{"compound": "rhombohedral NaAg2SbBr6", "space_group": "R3, no. 146", "system": "point defect V_Ag^{×} (site 2 of 2), 30-atom cell, chemical potentials of the pure elements", "method": "DFT-LDA", "remark": "doubtful: it includes the strain energy of another functional's geometry", "formation energy [eV]": 0.48}
{"compound": "(010)-oriented monoclinic ruthenium tetraphosphide surface", "system": "9.3 Å thick film", "method": "DFT-LDA", "electron affinity [eV]": 5.14}